With HSE, we obtain for CaInSn (P6$_3$/mmc) (P = 2 GPa) a density of states within about 0.2 eV of the Fermi level of 0.251 states/eV per atom.